[r2SCAN+U] YCr(BO3)2 [R-3]: magnetisation = 0.34 T
[r²SCAN] tetragonal Mg₄CrRh₅ [P4/mmm]: log moment slope with log volume = 0.84, hydrostatic bulk modulus = 138 GPa
[r2SCAN+U] rhombohedral Li₄Fe₃AlO₈ [R-3m]: energy of formation = -2.19 eV/atom
[r²SCAN] orthorhombic ScNb₂C₃ [Pnma]: field gradient Vzz (Sc) = 0.63 ×10²¹ V/m², field gradient's asymmetry (Sc) = 0.95, quadrupole coupling size (Sc) = 3.36 MHz, highest NQR line (Sc) = 0.649 MHz
[r²SCAN] tetragonal CoPd₄Ag [P4/mmm]: electrons per atom (filled shells, Co 3d) = 7.5, band centre from the Fermi level (filled shells, Co 3d) = -2.79 eV, electrons per atom (filled shells, Pd 4d) = 9.4, band centre from the Fermi level (filled shells, Pd 4d) = -2.56 eV, electrons per atom (filled shells, Ag 4d) = 9.8, band centre from the Fermi level (filled shells, Ag 4d) = -4.40 eV
[r2SCAN+rVV10] K2AuNbSe4 [Fddd]: nearest neighbours (Nb–Se) = 2.43 Å, nearest neighbours (Au–Se) = 2.61 Å, nearest neighbours (K–Se) = 3.41 Å
[r²SCAN] rhombohedral KPuN₂ [R-3m]: unscreened plasma energy of free electrons = 2.20 eV, least unscreened plasma energy over polarisations = 0.07 eV, lowest plasmon = 11.21 eV, sunlight absorbed by an opaque piece = 69 %, daylight through a 10 nm film = 75 %, width of hyperbolic range = 0.20 eV
[r2SCAN+rVV10] triclinic C₃₄H₂₄Cl₂O₆ [P-1]: energy of formation = -0.14 eV/atom
[r2SCAN+U] triclinic NiRhF₄ [P-1]: mean electron mass = 2.80 m_e
[r²SCAN] ErCu2Ge2 [I4/mmm]: mean Bader basin volume (Er) = 16.0 Å³, mean Bader basin volume (Cu) = 13.8 Å³, mean Bader basin volume (Ge) = 19.1 Å³
[r²SCAN] orthorhombic ordered Ba₀.₇₅Ca₀.₂₅ [Immm]: states at the Fermi level per eV per atom of its element (Ba 5d) = 0.54, states at the Fermi level per eV per atom of its element (Ca 3d) = 0.21
[r²SCAN] tetragonal Y₄IrAg₃ [P4/mmm]: theoretical band gap with spin-orbit coupling = 0.00 eV
[HSE] monoclinic In₂CrF₅ [C2/m]: theoretical band gap = 2.53 eV
[r²SCAN] rhombohedral Mg₃Pd₃Ga [R-3m]: states at the Fermi level per eV per atom of its element (Pd 4d) = 0.20, states at the Fermi level per eV per atom of its element (Ga 4s) = 0.18, states at the Fermi level per eV per atom of its element (Ga 4p) = 0.57
[r²SCAN] RbCuTiS3 [P21/m]: distance to the next valence band = 0.26 eV
[r2SCAN shifted to the HSE06 gap] CaNb2O6 [P-31m]: onset of direct absorption at 1 per μm = 5.19 eV, theoretical onset above band gap = 0.02 eV, onset of direct absorption at 10 per μm = 5.36 eV, direct absorption at 589 nm = 0.00 per μm, efficiency of an ideal solar cell 0.5 μm thick by direct absorption = 0.0 %
[r2SCAN+U+rVV10] TlAgCoBr4 [I-4]: effective density of valence states at 300 K = 9.1e+19 per cm³, distance to the next valence band of its spin = 0.02 eV, distance to the valence top of the other spin = 0.07 eV
[r²SCAN] orthorhombic Sr₆In₅Al [Cmmm]: states at the Fermi level per eV per atom of its element (Sr 4d) = 0.38, states at the Fermi level per eV per atom of its element (In 5s) = 0.047, states at the Fermi level per eV per atom of its element (In 5p) = 0.55, states at the Fermi level per eV per atom of its element (Al 3p) = 0.60
[r2SCAN shifted to the HSE06 gap] tetragonal Bi₂ScO₄F [P4/mmm]: refractive index at 589 nm (across c) = 2.26, refractive index at 589 nm (along c) = 2.35
[r²SCAN] cubic Na₈SnP₄ [Fd-3m]: mean Bader charge (Na) = 0.81 e, mean Bader charge (Sn) = 0.73 e, mean Bader charge (P) = -1.80 e
[r²SCAN] monoclinic Th₂BeSiC [P2₁/m]: mean Bader basin volume (Th) = 23.2 Å³, mean Bader basin volume (Be) = 3.9 Å³, mean Bader basin volume (Si) = 30.5 Å³, mean Bader basin volume (C) = 17.6 Å³
[r2SCAN+U] monoclinic SnWF₆ [C2/c]: hole mass (along [101]) = 1.9 m_e, hole mass (along b) = 4.7 m_e
[r²SCAN] AuZr2O2 [I4/mmm]: wavelength (dip in reflectance) = 450 nm, reflectance (dip in reflectance) = 18 %
[r²SCAN] Zr6ZnBi [Pm-3]: net spin moment (with spin-orbit coupling) = 0.90 μB per formula unit